First-principles data

r2SCAN+rVV10 predicts that CsTlI4 in P21/c has an average volume per atom of 45.9 A^3/atom.
r2SCAN meta-GGA gives VMnIr6 in P4/mmm a magnetic moment of 0.38 μB/atom.
r2SCAN meta-GGA predicts that Ba4Zn5Al in I4mm has a mean Bader basin volume V_Bader of Ba of 36.8 Å³, a mean Bader basin volume V_Bader of Zn of 31.4 Å³ and a mean Bader basin volume V_Bader of Al of 19.7 Å³.
r2SCAN meta-GGA predicts that Y2ScZrN4 in P2/m has a nearest-neighbour bond length d(Zr–N) of 2.28 Å, a nearest-neighbour bond length d(Sc–N) of 2.30 Å and a nearest-neighbour bond length d(Y–N) of 2.40 Å.
r2SCAN meta-GGA predicts that LaRu2GeC in Cmcm, #63 has a mean Bader basin volume V_Bader of La of 19.6 Å³, a mean Bader basin volume V_Bader of Ru of 17.7 Å³, a mean Bader basin volume V_Bader of Ge of 16.2 Å³ and a mean Bader basin volume V_Bader of C of 12.0 Å³.
r2SCAN+rVV10 predicts that Sc3SBr7 in P3m1, #156 has a mean Bader basin volume V_Bader of Sc of 10.3 Å³, a mean Bader basin volume V_Bader of S of 31.5 Å³ and a mean Bader basin volume V_Bader of Br of 35.2 Å³.
r2SCAN+U predicts that sodium copper aluminum fluoride (NaCuAlF6) in C2/c, #15 has a volume magnetization μ0M of 0.11 T.
r2SCAN+rVV10 predicts that CsRbAgCl3 in P21/m has an energy above the ground-state hull of 55 meV/atom, a cohesive energy (E_coh) of 3.17 eV/atom and a mass density of 3.38 g/cc.
r2SCAN meta-GGA predicts that barium calcium palladium oxide (Ba3CaPdO6) in R-3c, #167 has an average Bader charge of Ba of 1.54 e, an average Bader charge of Ca of 1.52 e, an average Bader charge of Pd of 1.33 e and an average Bader charge of O of -1.25 e.
r2SCAN+rVV10 predicts that La2TeS2 in P-3m1, #164 has a centre of gravity of the occupied Te 5p states with respect to the top of the valence band of -1.32 eV, a 3p-projected electron count per S site in the occupied bands of 4.7 and a centre of gravity of the occupied S 3p states with respect to the top of the valence band of -2.11 eV.
r2SCAN meta-GGA predicts that the Ti-Ta-In compound Ti3TaIn2 in P-3m1, #164 has an average Bader charge of Ti of 1.01 e, an average Bader charge of Ta of -0.84 e and an average Bader charge of In of -1.10 e.
r2SCAN+rVV10 gives silver aluminum telluride (Ag3AlTe3) in P21/c, #14 a mean Bader basin volume V_Bader of Ag of 23.0 Å³, a mean Bader basin volume V_Bader of Al of 8.5 Å³ and a mean Bader basin volume V_Bader of Te of 40.7 Å³.
r2SCAN+rVV10 gives sodium actinium neptunium telluride (Na3Ac2NpTe6) in C2/m, #12 a valence-band hole effective mass at an angle of 6° to the reciprocal axis c* of 1.4 m0, a m*h,b of 5.3 m0 and a mh* (6° from a) of 9.6 m0.
r2SCAN+rVV10 gives nickel manganese telluride (NiMn2Te2) in Ibam, #72 a Mn-projected spin moment magnitude from a calculation with spin-orbit coupling of 4.20 μB.
r2SCAN meta-GGA gives lithium yttrium zinc germanide (LiYZn2Ge2) in P-3m1, #164 a calculated E_gap of 0.00 eV.
r2SCAN meta-GGA predicts that barium copper iridium oxide (Ba2CuIrO6) in I4/mmm, #139 has an electron density-of-states effective mass of 2.8 m0, an effective density of states at the conduction band edge at 300 K of 1.2e+20 cm⁻³, an energy distance to the next-lowest conduction band with the same spin orientation of 0.13 eV, an effective mass of holes of 5.2 m0, a valence band DOS mass of 8.9 m0 and a hole effective density of states (Nv) at 300 K of 6.7e+20 cm⁻³.
HSE06 hybrid DFT predicts that gadolinium ruthenium oxide (Gd4Ru6O19) in I23, #197 has a calculated min. direct gap of 0.48 eV.
r2SCAN+rVV10 predicts that La4SiTeS2 in P2/m, #10 has a PDOS(EF) of lanthanum 5d orbitals per eV per atom of La of 0.56, a PDOS(EF) of lanthanum 4f orbitals per eV per atom of La of 0.096, a PDOS(EF) of silicon 3p orbitals per eV per atom of Si of 0.16, a PDOS(EF) of tellurium 5s orbitals per eV per atom of Te of 0.001, a PDOS(EF) of tellurium 5p orbitals per eV per atom of Te of 0.064 and a PDOS(EF) of sulfur 3p orbitals per eV per atom of S of 0.050.
r2SCAN shifted to the HSE06 gap gives potassium thallium fluoride (KTl3F6) in I4/m, #87 a photon energy hν at the 1 per micron onset of direct absorption of 4.70 eV, a calculated E_onset − Eg of 0.19 eV, a photon energy hν at the 10 per micron onset of direct absorption of 4.81 eV, a direct contribution to the absorption coefficient at 589 nm of 0.00 per μm and an ideal solar cell efficiency for a 0.5 μm thick absorber with direct absorption only of 0.0 %.
r2SCAN+rVV10 gives C20H16N2O8 in P-1, #2 an electric field gradient Vzz at N of -8.11 ×10²¹ V/m², an electric field gradient asymmetry η at the nitrogen nucleus of 0.28, a magnitude of the N quadrupole coupling constant of 4.01 MHz and a highest ν_NQR(N) of 3.29 MHz.
r2SCAN+rVV10 gives rubidium lanthanum cerium sulfide (Rb2La2CeS6) in C2/m, #12 a mean Bader basin volume V_Bader of Rb of 29.3 Å³, a mean Bader basin volume V_Bader of La of 21.6 Å³, a mean Bader basin volume V_Bader of Ce of 18.7 Å³ and a mean Bader basin volume V_Bader of S of 35.8 Å³.
r2SCAN meta-GGA gives the La-Ni-Sn compound La4NiSn3 in Pmm2, #25 a ρλ along the worst axis of 65.4 ×10⁻¹⁶ Ω m² and a spin polarisation of the current of 12 %.
r2SCAN meta-GGA gives Li3CeZr2S6 in C2/m a magnetic moment of 0.00 μB/atom.
r2SCAN meta-GGA predicts that monoclinic ZnAs2 has a mean Bader basin volume V_Bader of Zn of 16.6 Å³ and a mean Bader basin volume V_Bader of As of 26.6 Å³.